DFT results

Compound, Space group, System, Functional, Remark, Isotropic ²⁹Si hyperfine parameter A_iso [MHz], A_dip(²⁹Si) (A∥ = A_iso + 2A_dip) [MHz]
4H-SiC, P63mc, "P on C's site next to vanadium (V, which isn't a vacancy) on Si's site, 4H polytype, charge +1, spin 1/2, on the quasi-cubic site of C and the quasi-cubic site of Si, about Cs symmetry, nucleus: Si with 4 C at 1.86 to 1.93 Å, 2.69 Å from the atom with the most spin, mean of 2 alike", PBEsol on HSE06 geometries, the isotropic part lacks core polarization, -34.2, -1.16
diamond cubic Si, "Fd3̄m, No. 227", "Se(Si)-Se(Si) associate, charge +1, spin 1/2, about D3d symmetry, nucleus: Si with 4 Si at 2.35 to 2.36 Å, 4.41 Å from the atom with the most spin, mean of 6 alike", r2SCAN on HSE06 geometries, probably depends on the cell's size; sensitive to the k-mesh; the isotropic part lacks core polarization, -8.23, 0.06
beta-Si₃N₄, -, "point defect Ag(Si), charge -1, spin 1, about Cs symmetry, nucleus: Si with 4 N at 1.69 to 1.74 Å, 3.19 Å from the atom with the most spin, mean of 2 alike", r2SCAN on HSE06 geometries, the isotropic part lacks core polarization, 7.07, -0.74